Computed values

crystal & space group & case & functional & mean distance from Zr to its 2 nearest neighbours [Å] \\
\hline
HfZrCSi & Pm, monoclinic & - & r²SCAN & 2.305 \\
Hf2ZrTiC2Si2 & P1, triclinic & m/n superlattice, m = 2, n = 2 & r²SCAN & 2.283 \\